Simulation summary

formula; space group; case; functional; remark; result; lab value
Ta2PtAl3; R-3m; neutral Pt-on-Ta antisite, 24-atom cell, from the pure elements; HSE; doubtful: it includes the strain energy of another functional's geometry; formation enthalpy 0.47 eV; -
CaKRbH4(100) surface; #107; film thickness 6.6 Å; HSE; -; computed band gap 3.86 eV; -
15R-SiC; R3m; Au substituting for Si (site 2 of 5), 1 in 20; r²SCAN; -; "lattice parameter a 3.093 Å; lattice parameter c 38.22 Å; average distance from the dopant site to its 4 nearest neighbors 2.130 Å; relative variation of the volume per atom 2.154 %"; -
PbSr2(110) surface; #62; film thickness 9.1 Å; GGA-PBEsol; -; γ_surf 0.60 J m⁻²; -
Pb3Ca5; #193; point defect Ag_{Pb}, 1 out of 12; r²SCAN; -; "lattice parameter a 9.382 Å; lattice parameter c 6.935 Å; average distance from the dopant site to its 11 nearest neighbors 3.500 Å; relative variation of the volume per atom -0.554 %"; -
MnCrV4; #123; -; r2SCAN+rVV10; -; volume per atom 12.2 A^3/atom; -
Ga5In2As6Sb; #44; -; HSE; -; "computed maximum gap around the Fermi energy 0.464 eV; computed HOMO-LUMO gap 0.464 eV"; -
Cu2YAs2(11-20) surface; #164; film thickness 6.0 Å; GGA-PBEsol; -; work function 4.37 eV; -
Cu2SiS3(100) surface; #36; film thickness 5.4 Å; HSEsol; -; computed band gap 2.70 eV; bulk Cu2SiS3 (phase not stated): band gap = 2.56 eV
CrNaRb2Cl6; #225; -; GGA-PBEsol; -; lattice parameter a 10.05 Å; a = 10.1 Å (cubic)
Nb3Ti2N5(110) surface; #139; film thickness 8.6 Å; HSEsol; -; DOS within ~0.2 eV of EF 0.292 states/eV per atom; -
ZrMgN2; #141; -; r2SCAN+rVV10; -; volume per atom 11.4 A^3/atom; -
Sc3AsS2; P-3m1; P substituting for As, 1 in 4; PBEsol+SOC; -; substitutional energy -0.41 eV; -
cubic Yb4As3; -; point defect Lu_{Yb}, 1 out of 16; r²SCAN; -; substitutional energy -1.01 eV; -
ScTa2Ru; Immm; -; HISS; -; "DOS within ~0.2 eV of EF 0.579 states/eV per atom; average vF 4.545 10⁵ m/s"; -
Al2PSb(11-20) surface; #160; film thickness 6.2 Å; r2SCAN+D3(BJ)-ATM+SOC; -; electron affinity 4.96 eV; -